Calculated properties

cubic ZnS (F-43m) containing 1.6×10²¹ cm⁻³ substitutional Cl on S sites (6.25% site fraction), periodic array of neutral dopants, at the undoped r2SCAN lattice, no spin-orbit coupling / r2SCAN (remark: not checked against measurements) / electron Fermi energy (EF − Ec) from the unperturbed host band structure at the same carrier concentration 1.178 eV / Fermi-level density of states N(EF) for the same number of electrons in rigid host bands 8.2e+21 per eV per cm³
AlAs:Se (F-43m, [Se] = 1.4×10²¹ cm⁻³, 6.25% of the As sublattice), periodic array of neutral dopants, at the undoped r2SCAN lattice, no spin-orbit coupling / LAK on r²SCAN geometries (remark: not checked against measurements) / Fermi level position above the CBM (pristine host, same electron density, compensating jellium) 0.446 eV
GaSb (space group F-43m) doped with 5.5×10²⁰ cm⁻³ Sn occupying 3.12% of the Ga sublattice, periodic array of neutral dopants, at the undoped r2SCAN+rVV10 lattice, no spin-orbit coupling / LAK on r²SCAN geometries (remark: not checked against measurements; the sampled k-points may miss some valleys) / Fermi level position above the CBM (pristine host, same electron density, compensating jellium) 0.462 eV
CdTe (space group F-43m) doped with 9.0×10²⁰ cm⁻³ Cl occupying 6.25% of the Te sublattice, periodic array of neutral dopants, at the undoped r2SCAN+rVV10 lattice, no spin-orbit coupling / r2SCAN (remark: not checked against measurements; the Fermi level is uncertain; the sampled k-points may miss some valleys) / Fermi level position above the CBM 1.103 eV
GaN (P63mc) with Cl on 1.39% of the N sites (6.1×10²⁰ cm⁻³), periodic array of neutral dopants, at the undoped r2SCAN lattice, no spin-orbit coupling / r2SCAN (remark: not checked against measurements) / electron Fermi energy (EF − Ec) from the unperturbed host band structure at the same carrier concentration 1.338 eV / Fermi-level density of states N(EF) for the same number of electrons in rigid host bands 2e+21 per eV per cm³
BAs (F-43m) with S on 1.56% of the As sites (5.7×10²⁰ cm⁻³), periodic array of neutral dopants, at the undoped r2SCAN lattice, no spin-orbit coupling / HSE06 on r²SCAN geometries (remark: not checked against measurements) / Fermi level position above the CBM (pristine host, same electron density, compensating jellium) 0.206 eV
substitutionally I-doped w-CdS (P6_3mc), I on 6.25% of the S sites, 1.2×10²¹ cm⁻³, periodic array of neutral dopants, at the undoped r2SCAN+rVV10 lattice, no spin-orbit coupling / HSE06 on r²SCAN geometries (remark: not checked against measurements) / Fermi level position above the CBM (pristine host, same electron density, compensating jellium) 1.424 eV